formula, symmetry, functional, result
CsNaGa2Te4, C222, HSEsol, theoretical minimum direct band gap 1.18 eV; volumetric mass density 5.11 g/cm³
Re(PO4)F, P-1, r2SCAN+rVV10, V/N 12.4 A^3/atom